When tetragonal K₅(CN₂)₂Br (001) [I4/mmm] is calculated with r²SCAN+rVV10, the surface energy per unit area is 0.5 J/m^2.

When monoclinic SrLaMgSbO₆ (001) [Pc] is calculated with DFT-r2SCAN (remark: may be polar), the surface energy per unit area is 1.6 J/m^2.

We ran DFT-r2SCAN on rhombohedral Ag₂MgHf₃Se₈ (112̄3) [R3̄m] and found that its surface energy per unit area is 0.5 J/m^2.

We ran DFT-r2SCAN on triclinic Ca₃Ga₂Te₂O₁₂ (011̄) [P1] and found that its surface energy per unit area is 1.0 J/m^2.

When orthorhombic TaOsB (110) [Pnma] is calculated with DFT-r2SCAN, the surface energy per unit area is 2.8 J/m^2.

When orthorhombic MnTh₂N₃ (001) [Immm] is calculated with r²SCAN+rVV10, the surface energy per unit area is 1.7 J/m^2.

We ran DFT-r2SCAN on the (01-12) surface of MnAg3In2 [P-3m1] and found that its surface energy per unit area is 0.7 J/m^2.

When the (021) surface of HfMo7 [C2/m] is calculated with DFT-r2SCAN, the surface energy per unit area is 3.0 J/m^2.